According to r²SCAN, Hf2Zr3RhSb3 in P63/mcm has a ΔHf of -0.74 eV per atom.

According to GGA-PBEsol, BaNb2(CN)8 in P422 has a V/N of 15.7 Å³ per atom.